First-principles data

crystal; symmetry; theory; result; experiment
Mn11O12; P4/nmm, No. 129; r2SCAN+U; "theoretical density 5.17 g/cm^3; energy relative to the most stable decomposition products 24 meV/atom; total DOS at the Fermi energy 0.11 per eV per atom"; -
Hf2Te; I4/mmm, No. 139; DFT-r2SCAN; "theoretical density 12.26 g/cm^3; E_coh 5.37 eV per atom; total DOS at the Fermi energy 0.425 per eV per atom"; -
Mn2O2(SeO3); P-1; r2SCAN+U+rVV10; "theoretical density 4.43 g/cm^3; energy relative to the most stable decomposition products 71 meV/atom"; -
Pb3HfO8; P2; DFT-r2SCAN; "theoretical density 9.65 g/cm^3; energy relative to the most stable decomposition products 21 meV/atom; E_coh 4.78 eV per atom"; -
Be4WN4; R3m, No. 160; DFT-r2SCAN; "theoretical density 6.60 g/cm^3; energy relative to the most stable decomposition products 21 meV/atom; E_coh 5.75 eV per atom"; -
Fe8Co16Sn7B; Fm-3m, No. 225; DFT-PBEsol; "theoretical density 9.37 g/cm^3; energy relative to the most stable decomposition products 115 meV/atom; total DOS at the Fermi energy 0.80 per eV per atom"; -
Fe3AlSi5; Cmm2, No. 35; DFT-r2SCAN; "theoretical density 4.91 g/cm^3; energy relative to the most stable decomposition products 49 meV/atom; E_coh 4.78 eV per atom; total DOS at the Fermi energy 0.23 per eV per atom"; -
Mg7Zn8AlOF31; Cm; r2SCAN+rVV10; "theoretical density 4.17 g/cm^3; energy relative to the most stable decomposition products 19 meV/atom; E_coh 4.47 eV per atom"; -
rhombohedral LaAlO3; -; r2SCAN+rVV10; "theoretical density 6.57 g/cm^3; energy relative to the most stable decomposition products -102 meV/atom; E_coh 6.99 eV per atom"; density 6.532 g/cm³ (perovskite, from unit-cell volume)
Fe3Pt5Si; P4/mmm, No. 123; DFT-r2SCAN; "theoretical density 14.92 g/cm^3; energy relative to the most stable decomposition products 21 meV/atom; E_coh 5.69 eV per atom; total DOS at the Fermi energy 0.44 per eV per atom"; -
Ba2BiAlO6; Fm-3m, No. 225; r2SCAN+rVV10; "theoretical density 7.58 g/cm^3; energy relative to the most stable decomposition products 1 meV/atom; E_coh 5.32 eV per atom"; -
Cd2SiS4; I-42m, No. 121; r2SCAN+rVV10; "theoretical density 3.73 g/cm^3; energy relative to the most stable decomposition products 7 meV/atom; E_coh 3.61 eV per atom"; -
MgNiIr5CdB2; P42/mnm; DFT-r2SCAN; "theoretical density 15.14 g/cm^3; energy relative to the most stable decomposition products 39 meV/atom; E_coh 5.80 eV per atom; total DOS at the Fermi energy 0.36 per eV per atom"; -
Bi4NbO7Cl3; Pc, No. 7; r2SCAN+rVV10; "theoretical density 7.60 g/cm^3; energy relative to the most stable decomposition products 45 meV/atom; E_coh 4.52 eV per atom"; -
LiCa7Mg16F48; C2, No. 5; DFT-r2SCAN; "theoretical density 2.85 g/cm^3; energy relative to the most stable decomposition products 59 meV/atom; E_coh 5.02 eV per atom"; -
BaMgSiO4; P63, No. 173; DFT-r2SCAN; "theoretical density 4.00 g/cm^3; energy relative to the most stable decomposition products 22 meV/atom; E_coh 5.99 eV per atom"; -